DFT results

* ZrV2N3 (Immm): DFT (r2SCAN) bulk modulus 245 GPa
* Rb4LiSc2CuP4 (P-42m): r2SCAN+rVV10 bulk modulus 32 GPa
* Sc3Cu5 (P4/mmm): DFT (r2SCAN) bulk modulus 107 GPa
* Ca2MgPd13Si2 (R3m): DFT (r2SCAN) bulk modulus 130 GPa
* Ac2Ti3O9 (P-3m1): DFT (r2SCAN) bulk modulus 197 GPa
* NaPb (P4/mmm): DFT (r2SCAN) bulk modulus 28 GPa
* Sn5Se9 (R-3m): r2SCAN+rVV10 bulk modulus 32 GPa
* CsYRu4Ge2As2 (P4/mmm): DFT (r2SCAN) bulk modulus 67 GPa
* Hf3CoPt2Sn3 (Imm2): DFT (r2SCAN) bulk modulus 144 GPa
* Na2La2Ti2SiO10 (I4/mmm): DFT (r2SCAN) bulk modulus 138 GPa
* TiNbMoAl3Si3 (Fdd2): DFT (r2SCAN) bulk modulus 157 GPa
* V2W (I4/mmm): DFT (r2SCAN) bulk modulus 230 GPa
* FeSi64 (P-43m): DFT (r2SCAN) bulk modulus 98 GPa
* ZrSn2O6 (P-31m): DFT (r2SCAN) bulk modulus 202 GPa
* V8O15 (C2/m): DFT (r2SCAN) bulk modulus 120 GPa
* GdWN3 (Pna21): DFT (r2SCAN) bulk modulus 198 GPa
* YGa (Cmcm): DFT (r2SCAN) bulk modulus 72 GPa
* Mg8OsAu8Sn10 (I-4m2): DFT-PBEsol bulk modulus 78 GPa
* Ti2V2WCd3 (P4/mmm): DFT (r2SCAN) bulk modulus 112 GPa
* calcium tetrafluoroborate (I-4m2): DFT (r2SCAN) bulk modulus 44 GPa
* tristrontium silicate (P4/ncc): r2SCAN+rVV10 bulk modulus 70 GPa
* NaCa6MnW8O32 (P1): r2SCAN+U+rVV10 bulk modulus 82 GPa
* Zr3Te4 (P63/m): DFT (r2SCAN) bulk modulus 48 GPa
* CsNbTeO6 (Ima2): DFT (r2SCAN) bulk modulus 121 GPa
* AgBeGaTe3 (P212121): r2SCAN+rVV10 bulk modulus 47 GPa
* cubic Co2NbSn: DFT (r2SCAN) bulk modulus 188 GPa
* BaCu9Al4 (Ima2): DFT (r2SCAN) bulk modulus 103 GPa
* Si2AsPCl2 (P3): DFT (r2SCAN) bulk modulus 9 GPa
* Ag2FeS3 (Cc): DFT (r2SCAN) bulk modulus 63 GPa
* Ag2Al2Te3Se (C2): r2SCAN+rVV10 bulk modulus 52 GPa
* AgGa5S8 (P-42m): r2SCAN+rVV10 bulk modulus 47 GPa
* Pt5Ge4 (I4/m): DFT-PBEsol bulk modulus 124 GPa